r2SCAN on r2SCAN+rVV10 geometries gives a surface W atom (bonded to H and 10 W, and to C of the adsorbate; level with the adsorbate-free surface's top heavy atom; one of 2 alike) beside the adsorbed product of the step GaMe3 → GaMe2* + Me* on clean (110) surface of tungsten (adsorption density 0.88 nm⁻²) (remark: the product may have lower forms) a Bader atomic charge q(W) in the electronic ground state of 0.12 e and a final-state partial charge on W from Bader analysis, including the charge of the core hole of -0.46 e. r2SCAN on r2SCAN+rVV10 geometries predicts that a W atom (in F5W; bonded to 5 F, and to O of the surface) of the adsorbed product of the step WF6 → WF5* + F* on bare wurtzite ZnO(10-10) (coverage 0.75 per nm²) (remark: the product may have lower forms; less sure, as electrons probably drifted into a level that the hole pulls down) has a final-state partial charge on W from Bader analysis, including the charge of the core hole of 3.05 e and a Bader electrons gained by the adsorbate upon core-hole creation (overestimates the charge transfer) of 0.81. r2SCAN predicts that borosilicate glass (4 B : 15 Si) with a single W interstitial (charge state +1, averaged over the lowest-energy site in each cell) (remark: the glass is a bond-switching model) has an electrons lost by W according to Bader charge analysis of 1.52 e and a net spin magnetization of 1 μ_B. r2SCAN gives a single interstitial W atom in a-HfAl<sub>2</sub>O<sub>5</sub> (charge state +4, averaged over cells) (remark: a learned potential made the glass) a Bader net charge q<sub>B</sub> of W at the initial site of the migration path of 2.35 e, a N↑ − N↓ in the initial state of migration of 0.0 μ_B, a d<sub>NN</sub>(W) in the initial state of migration of 1.81 Å and a glass strain energy at the initial minimum of the migration path of 10.62 eV. r2SCAN gives interstitial W in monoclinic hafnium oxide (P2<sub>1</sub>/c) (charge 0, atom: W with 6 O at 2.07 to 2.26 Å and 4 Hf at 2.60 to 2.83 Å, part of the defect) (remark: the ground state's spin is unsure) a ground-state q<sub>Bader</sub>(W) of 1.02 e. r2SCAN on r2SCAN+rVV10 geometries predicts that a W atom (bonded to 5 Cl, and to 3 Cu of the surface) of intact adsorbed WCl5 on bare Cu(111) (coverage 1.14 per nm²) (remark: may be in another magnetic state) has a Bader atomic charge q(W) in the electronic ground state of 1.73 e, a final-state partial charge on W from Bader analysis, including the charge of the core hole of 1.35 e, an on-site spin magnetic moment μ<sub>s</sub> of W (ground state, no core hole) of 0.10 μ_B, a local spin magnetic moment on W in the core-hole state of 1.91 μ_B and a Bader electrons gained by the adsorbate upon core-hole creation (overestimates the charge transfer) of 1.16. r2SCAN on r2SCAN+rVV10 geometries predicts that a W atom (in F4H3N2W; bonded to 4 F and 2 N, and to O of the surface) of the adsorbed product of the step O-WF5* + N2H4 → O-WF4(NHNH2)* + HF (earlier: WF6 binds at O-H and loses F as HF) on α-cristobalite SiO<sub>2</sub>(101) slab with single (Q3) silanols at a coverage of 4.9 nm⁻² (adsorption density 0.61 nm⁻²) (remark: the product may have lower forms; less sure, as electrons probably drifted into a level that the hole pulls down) has a final-state partial charge on W from Bader analysis, including the charge of the core hole of 2.97 e and a Bader electrons gained by the adsorbate upon core-hole creation (overestimates the charge transfer) of 0.34. r2SCAN gives an extra tungsten atom in CH<sub>2</sub>-bridged organosilicate glass (SiCOH) with a CH<sub>2</sub> bridge fraction of 0.25 (charge state +1, averaged over cells) (remark: the glass is a bond-switching model) a Bader net charge q<sub>B</sub> of W at the initial site of the migration path of 1.77 e, a N↑ − N↓ in the initial state of migration of 1.7 μ_B, a d<sub>NN</sub>(W) in the initial state of migration of 1.69 Å and a glass strain energy at the initial minimum of the migration path of 8.21 eV. r2SCAN predicts that a Mo atom occupying a W lattice site paired with interstitial H in 2H-tungsten disulfide (P6<sub>3</sub>/mmc) (2H polytype, at the measured lattice, charge +1, atom: W with 1 H at 1.85 Å and 6 S at 2.39 to 2.44 Å, 1.9 Å from the defect) has a ground-state q<sub>Bader</sub>(W) of 1.44 e and a shift in the QTAIM atomic charge of W from its value in the defect-free crystal of 0.08 e.